{"compound": "initially bare Rh(111), after adsorbing 16.1 N per nm²", "system": "reaction N(g) → N(surface), 0.75 nm² cell", "method": "rev-vdW-DF2//r²SCAN+rVV10", "remark": "r2SCAN+rVV10 missed its lab check; a rebuilt layer, which a real surface needn't reach; r2SCAN+rVV10's magnetism here may be an artefact", "average ΔE of reaction over the coverage range from zero to the present coverage [eV]": -4.72}
{"compound": "Ge(100)-(2×1), with one I on each dimer atom", "system": "etch step (*Ge)2(*GeI)GeI + HCl(g) → (*Ge)2GeICl + *GeHI (HCl breaking the Ge-Ge dimer bond), 1.28 nm² cell", "method": "rev-vdW-DF2//r²SCAN+rVV10", "remark": "not checked against measurements", "E_ads of the reactant (negative if bound) [eV]": -0.18, "product energy relative to the separated reactants [eV]": 0.90}